DFT results

Q: What does r²SCAN give for a Ga atom (bonded to 5 O; 3.91 Å from the defect) at an O vacancy with one H 2.4 Å away (charge -1; as H on metal; the missing O was bonded to 2 Ga and 1 Zn; the metals nearest to the vacant site are Ga at 1.5 Å, Zn at 1.7 Å, Ga at 2.1 Å, Ga at 2.6 Å and Ga at 2.9 Å) in amorphous Ga-Zn oxide (Ga:Zn = 5:1) (remark: not checked against measurements; a learned potential made the glass; metals trap two of the electrons; without the cell's charged background, about 0.2 eV higher per unit of positive charge; with the core hole its sign may differ)?
A: The Ga 1s XPS binding energy shift (initial-state approximation) referenced to the mean of all Ga sites in the defect-free film is 0.03 eV and the initial-state Ga 1s core-level shift (CLS) from the same atom's binding energy in the pristine structure is 0.06 eV.

Task: estimate the r²SCAN result for a Ga atom (bonded to 5 O; 3.95 Å from the defect) at an O vacancy holding one H (charge -1; as H on metal; the missing O was bonded to 1 In and 2 Ga; nearest metals Ga at 1.3 Å, Ga at 2.0 Å, In at 2.2 Å, Ga at 3.5 Å and Ga at 3.6 Å) in amorphous In-Ga-O with In:Ga = 1:5 (remark: not checked against measurements; a learned potential made the glass; metals trap two of the electrons, and in HSE06 such forms are almost never as stable as charge +1; without the cell's charged background, about 0.2 eV higher per unit of positive charge; with the core hole its sign may differ).
Answer: Ga 1s XPS binding energy shift (initial-state approximation) referenced to the mean of all Ga sites in the defect-free film -0.06 eV and initial-state Ga 1s core-level shift (CLS) from the same atom's binding energy in the pristine structure -0.01 eV

Q: What does r²SCAN give for a Ga atom (bonded to 4 O; 3.47 Å from the defect) at an O vacancy (charge 0; the missing O was bonded to 3 Ga; nearest metals Ga at 1.4 Å, Ga at 1.7 Å, Ga at 2.4 Å, Ga at 3.5 Å and In at 3.6 Å) in amorphous indium gallium zinc oxide with an atomic ratio of In:Ga:Zn = 1:4:1 (remark: not checked against measurements; a learned potential made the glass; with the core hole its sign may differ)?
A: The Ga 1s XPS binding energy shift (initial-state approximation) referenced to the mean of all Ga sites in the defect-free film is 0.01 eV and the initial-state Ga 1s core-level shift (CLS) from the same atom's binding energy in the pristine structure is 0.15 eV.